Simulation summary

Task: estimate the HSE06+D3(BJ) result for the ordered Cd0.5Zn0.5S(11-20) surface (P3m1) (slab thickness = 5.9 Å).
Answer: theoretical smallest valence-to-conduction band gap at the same k-point 3.422 eV

Q: What does LDA+SOC give for the LaRhGe3(100) surface (I4mm) (slab thickness = 6.6 Å)?
A: The vacuum work function is 4.20 eV.

Task: estimate the PBEsol+D3(BJ) result for a neutral Te monovacancy (V_Te) (site 1 of 2) in ordered In0.75Ga0.25Te0.5Se0.5 (P3m1) (32-atom supercell, referenced to the pure elements) (remark: doubtful: it includes the strain energy of another functional's geometry).
Answer: energy of formation 2.02 eV

Q: What does LDA give for Zn6P3IBr2 (P31m)?
A: The formation energy from the elements is -0.31 eV/atom.

Q: What does PBEsol give for the CoCuAl2(110) surface (P4/mmm) (slab thickness = 8.0 Å)?
A: The vacuum work function is 4.79 eV.

Task: estimate the PBEsol result for MgCd2Zn3O6 (P31m).
Answer: formation energy from the elements -1.49 eV/atom

Q: What does r2SCAN give for a neutral As vacancy (site 1 of 4) in Ga2NAs (Cm) (32-atom cell)?
A: The mean outward displacement of first-shell atoms from the defect site is -0.306 Å and the largest displacement of a host atom is 0.494 Å.

Task: estimate the r2SCAN result for substitutional B on the C site (B_C) in VNbC2 (P-6m2) (1 of 18 replaced) (remark: doubtful: it includes the strain energy of another functional's geometry).
Answer: substitutional energy 0.43 eV

Task: estimate the rev-vdW-DF2 result for the (001) surface of Sc4InN5 (I4/m) (4.5 Å film).
Answer: IP 4.12 eV

Q: What does PBE give for the FeB-type HfSi(100) surface (slab thickness = 6.8 Å) (remark: doubtful: the k-mesh, or the interpolation on it, may be too coarse)?
A: The N(E) within ~0.2 eV of EF is 0.470 states/eV per atom.

Task: estimate the PBEsol result for Cd substituting for Cu in wurtzite CuI (P63mc) (1 in 18).
Answer: unit cell dimension a 4.222 Å, c-axis length 6.995 Å, average nearest-neighbor distance at the 4-coordinate dopant site 2.960 Å and volume change per atom 2.777 %

Experimentally, MgO (Fm-3m) has an electron affinity of 1 eV.
Task: estimate the r2SCAN result for the MgO(001) surface (Fm-3m) (slab thickness = 16.8 Å).
Answer: E_vac − E_CBM 1.13 eV

Task: estimate the HSE06+D3(BJ) result for substitutional As on the Se site (As_Se) (site 3 of 3) in a sheet of ordered In0.5Ga0.5Se0.75Te0.25 (8.33% As doping).
Answer: theoretical largest energy gap near the Fermi level 1.617 eV, theoretical gap between the highest occupied and lowest unoccupied levels 0.315 eV, total magnetic moment per cell 1 μ_B and maximum spin magnetic moment on a single atom 0.151 μ_B

Q: What does LDA give for BaSrHfSnO6 (P2/m) (remark: doubtful)?
A: The hole effective mass mh* harmonically averaged over directions is 1.135 m_0.

When HfO2 (phase not stated) is measured, the formation enthalpy is -1118 kJ/mol (298 K).
Q: What does PBEsol give for HfO2 (Pca2_1) (remark: doubtful: it includes the strain energy of another functional's geometry)?
A: The formation energy from the elements is -3.65 eV/atom.

Task: estimate the LAK result for a neutral N monovacancy (V_N) (next to 1 Hf and 5 Ti) in ordered Hf0.25Ti0.75N (Cmmm) (supercell size: 32 atoms).
Answer: N(E) within ~0.4 eV of EF 0.388 states/eV per atom